Simulation summary

With PBEsol, we obtain for Ru2CuPtO8 in Immm (-1% biaxial strain in the (100) plane) a volume of 10.2 Å³/atom.
With r2SCAN, we obtain for Ba2CaSrNb2O9 in P-3m1 a volume of 15.3 Å³/atom.
As measured, MgGeO3 (ilmenite structure, R-3) has a longitudinal speed of sound of 7.97 km/s (polycrystal) and a transverse speed of sound of 4.21 km/s (polycrystal). Calculations on CaIrO3-type MgGeO3 with r2SCAN yield a shear modulus (Hill average) of 74.59 GPa, a Young's modulus (Hill average) of 198.0 GPa, a Poisson's ratio (Hill average) of 0.327, a longitudinal speed of sound in a polycrystal of 7.405 km/s and a transverse speed of sound in a polycrystal of 3.754 km/s.
Calculations on NbAlCo4 in F-43m with HSEsol yield a volume of 11.4 Å³/atom.